According to r2SCAN+rVV10 with HSE06 band edges, GeTe(100) (Fm-3m)/AlP(110) (F-43m) has a valence offset (film less substrate) of 1.58 eV and a conduction offset (film less substrate) of -0.402 eV.
According to r2SCAN+rVV10 with HSE06 band edges, InTaO4(010) (P2/c)/Ca3VN3(100) (Cmcm) has a valence offset (film less substrate) of -2.86 eV and a conduction offset (film less substrate) of 0.594 eV.